{"compound": "K3CuSn4", "space_group": "Pmmn, no. 59", "method": "r2SCAN", "average QTAIM charge of K [e]": 0.77, "average QTAIM charge of Cu [e]": -0.34, "average QTAIM charge of Sn [e]": -0.50}
{"compound": "C4H11ClSi", "space_group": "Pna21, no. 33", "method": "r²SCAN+rVV10", "average QTAIM charge of Si [e]": 2.93, "average QTAIM charge of C [e]": -0.75, "average QTAIM charge of H [e]": 0.03, "average QTAIM charge of Cl [e]": -0.33}